- orthorhombic VHBr (Pmmn, #59): r2SCAN+rVV10 formation energy per atom -0.6 eV atom⁻¹